First-principles data

orthorhombic La2FeGe3 (Fmmm) was studied in r²SCAN, where its average Bader charge of La equals 1.50 e, its average Bader charge of Fe equals -0.23 e and its average Bader charge of Ge equals -0.92 e.

Within r2SCAN+rVV10, monoclinic C12H18O2S (C2) is found to have an average Bader charge of C of 0.00 e, an average Bader charge of H of 0.07 e, an average Bader charge of O of -1.27 e and an average Bader charge of S of 1.28 e.

orthorhombic Sr3LaMnCrO8 (Amm2) was studied in r2SCAN+U, where its average Bader charge of Sr equals 1.59 e, its average Bader charge of La equals 2.10 e, its average Bader charge of Mn equals 1.99 e, its average Bader charge of Cr equals 1.85 e and its average Bader charge of O equals -1.34 e.

orthorhombic Sn2OBrF (Cmme) was studied in r²SCAN, where its average Bader charge of Sn equals 1.44 e, its average Bader charge of O equals -1.34 e, its average Bader charge of Br equals -0.70 e and its average Bader charge of F equals -0.83 e.

LaZn2Sb2 (P-3m1) was studied in r2SCAN+rVV10, where its average Bader charge of La equals 1.49 e, its average Bader charge of Zn equals 0.23 e and its average Bader charge of Sb equals -0.97 e.

Within r²SCAN, tetragonal Pt5GaSn (P4/mmm) is found to have an average Bader charge of Pt of -0.41 e, an average Bader charge of Ga of 1.04 e and an average Bader charge of Sn of 1.04 e.

Within r²SCAN, monoclinic Ca3Zn4Ga2 (C2/m) is found to have an average Bader charge of Ca of 1.36 e, an average Bader charge of Zn of -0.58 e and an average Bader charge of Ga of -0.88 e.

Within r²SCAN, Ba2Mg4GaSi3 (P-4m2) is found to have an average Bader charge of Ba of 1.19 e, an average Bader charge of Mg of 1.48 e, an average Bader charge of Ga of -1.22 e and an average Bader charge of Si of -2.36 e.